Q: What does PBE give for SiC in Imm2?
A: The lattice constant a is 3.109 Å, the lattice constant b is 15.33 Å, the lattice constant c is 4.616 Å, the density is 3.026 g/cm³, the mean distance to the nearest neighbour is 1.781 Å and the shortest distance from C to its first shell of neighbours is 1.637 Å.
Experimentally, SiC (phase not stated) has a density of 3.21 g/cm³ (platelets).

Task: estimate the PBEsol result for AgCu$_4$NiSn$_2$ in R3m, No. 160.
Answer: lattice constant a 4.325 Å, lattice constant c 21.31 Å, density 9.498 g/cm³ and mean distance to the nearest neighbour 2.571 Å

Q: What does LDA give for Li2N2S3O3 in C2 (-1% uniaxial strain along [100])?
A: The lattice constant a is 9.116 Å, the lattice constant b is 5.125 Å, the lattice constant c is 6.196 Å, the density is 2.472 g/cm³, the mean distance to the nearest neighbour is 1.530 Å and the shortest distance from Li to its first shell of neighbours is 1.992 Å.

Q: What does PBE give for As4 Nd1 Ni3 Rh3 in P-6m2, no. 187?
A: The lattice constant a is 7.068 Å and the lattice constant c is 3.844 Å.

Q: What does PBEsol give for Ba$_3$Mn$_2$N$_6$Sr$_3$ in P$\bar{6}$, No. 174?
A: The lattice constant a is 7.912 Å, the lattice constant c is 5.318 Å, the density is 5.004 g/cm³, the mean distance to the nearest neighbour is 2.135 Å, the shortest distance from Mn to its first shell of neighbours is 1.702 Å and the longest distance from Mn to its first shell of neighbours is 1.717 Å.

Task: estimate the PBE result for CCu$_3$Te in Pmmm, No. 47.
Answer: lattice constant a 3.103 Å, lattice constant b 3.852 Å, lattice constant c 6.560 Å, density 6.995 g/cm³ and mean distance to the nearest neighbour 2.131 Å

Task: estimate the r2SCAN result for LaIn2 in Imma.
Answer: lattice constant a 4.780 Å, lattice constant b 7.735 Å, lattice constant c 9.241 Å, density 7.164 g/cm³ and mean distance to the nearest neighbour 3.097 Å

Task: estimate the PBE+U result for AuCoO3 in Cmcm.
Answer: lattice constant a 3.429 Å, lattice constant b 5.727 Å and lattice constant c 12.24 Å

Q: What does r2SCAN+D3(BJ) give for Mo$_3$NbS$_7$Se in Pm, No. 6 ((001) in-plane biaxial strain of +3%)?
A: The lattice constant a is 5.767 Å, the lattice constant b is 3.329 Å, the lattice constant c is 12.13 Å, the density is 4.878 g/cm³, the mean distance to the nearest neighbour is 2.441 Å and the shortest distance from Mo to its first shell of neighbours is 2.423 Å.

Task: estimate the r2SCAN result for MgAl2CGe in P3m1.
Answer: lattice constant a 3.748 Å, lattice constant c 6.296 Å, density 3.531 g/cm³, mean distance to the nearest neighbour 2.276 Å, shortest distance from C to its first shell of neighbours 2.062 Å and longest distance from C to its first shell of neighbours 2.189 Å

Q: What does PBE+D3(BJ) give for STeW in P$\bar{6}$m2, No. 187 (+2% uniaxial deformation along [1$\bar{1}$00])?
A: The lattice constant a is 3.353 Å, the lattice constant c is 12.91 Å, the density is 9.194 g/cm³, the mean distance to the nearest neighbour is 2.568 Å, the shortest distance from Te to its first shell of neighbours is 2.696 Å and the longest distance from Te to its first shell of neighbours is 2.708 Å.

Task: estimate the r2SCAN result for CdHgS$_4$Zn$_2$ in Cm, No. 8 ((010) in-plane biaxial strain of -3.6%).
Answer: lattice constant a 14.37 Å, lattice constant b 4.139 Å, lattice constant c 6.617 Å, density 5.439 g/cm³, mean distance to the nearest neighbour 2.355 Å and shortest distance from Hg to its first shell of neighbours 2.490 Å

Task: estimate the PBE result for AgIn$_4$Ni in I422, No. 97 ((001) in-plane biaxial strain of -0.5%).
Answer: lattice constant a 6.757 Å, lattice constant c 5.510 Å, density 8.263 g/cm³, mean distance to the nearest neighbour 2.842 Å, shortest distance from In to its first shell of neighbours 2.886 Å and longest distance from In to its first shell of neighbours 3.587 Å

Q: What does PBEsol give for In$_5$Ni$_6$Pd in Imm2, No. 44 ((001) in-plane biaxial strain of +1%)?
A: The lattice constant a is 5.163 Å, the lattice constant b is 8.720 Å, the lattice constant c is 8.804 Å, the density is 8.652 g/cm³, the mean distance to the nearest neighbour is 2.561 Å and the shortest distance from Ni to its first shell of neighbours is 2.537 Å.

Task: estimate the PBEsol result for AlAs$_2$Ga$_3$PSb in Pm, No. 6 ((001) in-plane biaxial strain of -1.5%).
Answer: lattice constant a 5.622 Å, lattice constant b 3.988 Å, lattice constant c 8.179 Å, density 4.878 g/cm³, mean distance to the nearest neighbour 2.421 Å and shortest distance from Al to its first shell of neighbours 2.387 Å

Task: estimate the PBEsol result for FeNi$_2$Pt$_3$ in P2/m, No. 10 ((001) in-plane biaxial strain of +1.6%).
Answer: lattice constant a 7.855 Å, lattice constant b 2.721 Å, lattice constant c 7.981 Å, density 15.79 g/cm³, mean distance to the nearest neighbour 2.619 Å and shortest distance from Pt to its first shell of neighbours 2.613 Å